| formula | symmetry | system | functional | remark | calculated band gap [eV] |
|---|---|---|---|---|---|
| Ag1 Na1 O4 Sc2 | P2/m, No. 10 | - | HSE06 | - | 3.70 |
| Al2 Be1 C36 Si34 | Cm, No. 8 | - | HSE06 | - | 2.74 |
| As1 Br1 Zn2 | I-42d, No. 122 | - | HSE06 | - | 2.20 |
| Ag2 As3 Li4 Na3 | Cc, No. 9 | - | HSE06 | - | 0.84 |
| Al1 Ba1 N1 O1 | Cmce, No. 64 | - | HSE06 | - | 3.11 |
| Bi2 Pd3 Pt3 Si1 | P-62m, No. 189 | - | LDA | - | 0.00 |
| Ag1 As1 F6 S16 | C2/c, No. 15 | - | HSE06 | - | 3.59 |
| As2 Mg2 Zn1 | P3m1, No. 156 | - | HSE06 | - | 1.14 |
| Hf1 Ra1 S3 | Pnma, No. 62 | - | DD-r²SCANH with spin-orbit coupling | - | 2.20 |
| C2 Hf2 N1 Nb1 | Immm, No. 71 | - | r2SCAN | - | 0.00 |
| Li1 O1 Rb1 | Cmce, No. 64 | - | HSE06 | - | 4.08 |
| Hf2 Li2 Mg27 O40 Zn8 | P1, No. 1 | - | HSE06 | - | 4.36 |
| MnSn3O8 | Cmmm | - | r²SCAN+rVV10 | - | 1.02 |
| Er1 Nb1 O6 Sr2 | C2/m, No. 12 | - | HSE06 | 4f levels left out | 4.80 |
| Mg1 N2 W1 | P-6m2, No. 187 | - | HSE06 | - | 1.18 |
| Ba2Si2P | Fmmm | - | HSE06 | - | 0.00 |
| Se5 Te1 W3 | Cmc21, No. 36 | - | HSE06 | - | 1.37 |
| Al1 O4 Rb1 Ti1 | P63, No. 173 | - | an optimally tuned hybrid with spin-orbit coupling | - | 7.59 |
| Pd3 Ta1 | P63/mmc, No. 194 | - | LDA | - | 0.00 |
| As3 K1 Si3 | Pbam, No. 55 | - | HSE06 | - | 2.02 |
| cubic K2Sn2O3 | - | start: r²SCAN | GW (G0W0 from r²SCAN) | - | 2.61 |
| S7 Se2 | P31, No. 144 | - | HSE06 | - | 2.94 |
| Ir1 Mg1 Nb1 Os1 | F-43m, No. 216 | - | r2SCAN | - | 0.00 |
| O11 Pb9 Ti1 | P4, No. 75 | - | HSE06 | - | 2.41 |
| Ag1 Cu1 Te3 Zr1 | C2/m, No. 12 | - | HSE06 | - | 0.69 |
| Ga23 In8 Ir1 O48 | P1, No. 1 | - | G0W0 with spin-orbit coupling | - | 1.97 |
| Ca1 In7 Pt2 | I4/mmm, No. 139 | - | r2SCAN | - | 0.00 |
| Cs11 O13 Sb3 | P1, No. 1 | - | r2SCAN | - | 1.35 |
| CrSiTeO8 | C2221 | - | r²SCANh | - | 3.39 |
| In1 Lu1 S2 | R-3m, No. 166 | - | HSE06 | - | 1.21 |
| Mg2 O8 Ti3 | P63mc, No. 186 | - | DD-RSH-CAM | - | 5.76 |
| Ba2BiO2(AsO4) | Cmc21 | - | HSE06 | - | 4.09 |